First-principles data

trigonal Ga1 In2 N4 Sc1 [P3m1, No. 156] by HSE → calculated width of the largest electronic gap close to EF 1.724 eV, calculated HOMO-LUMO energy gap ΔEHL 1.724 eV